r²SCAN+rVV10 gives the 119Sn Mössbauer spectrum of CsRbSnTe3 (P-1) a δIS (Sn, rel. to CaSnO3 or SnO2) of 1.75 mm/s, a quadrupole splitting ΔEQ of Sn of -1.01 mm/s, a principal component of the electric field gradient at the tin site of 10.7 ×10²¹ V/m² and an EFG asymmetry parameter η at the Sn site of 0.93.

r²SCAN shifted to the HSE06 gap + spin-orbit coupling gives Cs3NbPo4 (No. 217) a direct absorption coefficient at 589 nm of 20 per μm and an ideal solar cell efficiency for a 0.5 μm thick absorber with direct absorption only of 32.5 %.

r²SCAN predicts that NaReF8 (P4/nmm) has a me* along c of 3.4 m₀.

r²SCAN+U predicts that FeAl2TeO8 (No. 65) has a magnetization M of 0.00 Bohr magnetons per atom.

r²SCAN predicts that C15 PrNi2 has a PDOS(EF) of praseodymium 5d orbitals per eV per atom of Pr of 0.29 and a PDOS(EF) of nickel 3d orbitals per eV per atom of Ni of 0.34.

r²SCAN predicts that EuPd2Cu3 (No. 191) has a ΔEf of -0.36 eV atom⁻¹.

r²SCAN gives ordered Hf0.5Ti0.5W2 (No. 216) a reflectance dip wavelength of 410 nm and a dip reflectivity R_dip of 50 %.

r²SCAN+rVV10 predicts that In2Te3 (C2/m) has an avg. Bader vol. (In) of 19.9 Å³ and an avg. Bader vol. (Te) of 40.9 Å³.

r²SCAN predicts that Mg2(SO3)(SO4) (P-1) has an electron effective mass mn* (density of states) of 1.9 m₀, a NC (300 K) of 6.4e+19 per cm³, an energy of the next conduction band above the lowest one of 0.56 eV, a hole mass of 10 m₀, a mh* (DOS) of 10 m₀ and a Nv at 300 K of 8.4e+20 per cm³.

r²SCAN predicts that La7PdPt4 (Cm) has a V/N of 29.7 Å3/atom.

r²SCAN+rVV10 shifted to the HSE06 gap gives RbLaHgSe3 (No. 63) a long-wavelength limit of the optical refractive index n∞ of 2.42, an electronic contribution to the dielectric constant of 5.87, a refractive index at 589 nm of 2.66, a long-wavelength birefringence of 0.148, a Δn at 589 nm of 0.166 and a photon energy hν at the 1 per micron onset of direct absorption of 2.29 eV.

r²SCAN gives Ni14CuSn (Amm2) a ΔEf of 0.04 eV atom⁻¹.

r²SCAN gives SrMg3Al2 (No. 12) an electronic density of states at the Fermi level N(EF) of 0.38 per eV per atom.

r²SCAN predicts that LaPt3Ga2 (No. 191) (remark: metallic, and in good metals electrons carry most of the heat) has a Pugh's ratio B/G of 2.16, a longitudinal acoustic velocity of 4.45 km s⁻¹, a vt of 2.38 km s⁻¹, a mean sound velocity vm of 2.66 km s⁻¹, a Debye temperature (ΘD) of 300 K and a κL,min of 0.74 W/mK.

r²SCAN gives SrHf2Pt2 (No. 139) an ε1 at 633 nm of -0.35 and an imaginary permittivity ε″ at 633 nm of 10.

r²SCAN predicts that Ti4Mn3Fe (No. 123) has a magnetization M of 0.35 Bohr magnetons per atom.

r²SCAN predicts that MnAl5 (No. 182) has a C11 of 172 GPa, a C12 of 40.8 GPa, a C13 of 36.0 GPa, a C33 of 171 GPa and a C44 of 63.3 GPa.

r²SCAN gives BaSr2 (No. 63) (remark: metallic, and in good metals electrons carry most of the heat) a Pugh's ratio B/G of 1.56, a longitudinal acoustic velocity of 2.63 km s⁻¹, a vt of 1.55 km s⁻¹, a mean sound velocity vm of 1.72 km s⁻¹, a Debye temperature (ΘD) of 131 K and a κL,min of 0.21 W/mK.

r²SCAN gives AgBiOS (No. 129) a Pugh's ratio B/G of 2.62, a longitudinal acoustic velocity of 3.92 km s⁻¹, a vt of 1.97 km s⁻¹, a mean sound velocity vm of 2.21 km s⁻¹, a Debye temperature (ΘD) of 252 K and a κL,min of 0.64 W/mK.

r²SCAN gives Ba2Pd3AuSn4 (No. 115) a resistivity × MFP, worst axis of 42.0 ×10⁻¹⁶ Ω m².

r²SCAN gives NiRh6Ir (No. 12) a resistivity × MFP, worst axis of 8.74 ×10⁻¹⁶ Ω m².

r²SCAN predicts that MgCo2B6 (No. 71) has a plasma frequency ωp of 1.61 eV, an rms Fermi velocity ⟨v_F²⟩^(1/2) of 2.12 ×10⁵ m/s, a bulk resistivity × electron mean free path of 46.2 ×10⁻¹⁶ Ω m², a minimum plasma frequency of 1.21 eV, a maximum plasma frequency of 1.94 eV and a ρλ product along the best axis of 40.1 ×10⁻¹⁶ Ω m².

r²SCAN gives Sr2Ag2IrO6 (No. 12) an average iridium spin moment with its induced spin polarisation included of 3 μB.

r²SCAN shifted to the HSE06 gap predicts that K2CuSi4O10 (P21/m) has a photon energy hν at the 1 per micron onset of direct absorption of 4.65 eV, a theoretical energy difference ΔE (absorption onset minus band gap) of 0.01 eV, a photon energy hν at the 10 per micron onset of direct absorption of 6.06 eV, a direct absorption coefficient at 589 nm of 0.00 per μm and an ideal solar cell efficiency for a 0.5 μm thick absorber with direct absorption only of 0.0 %.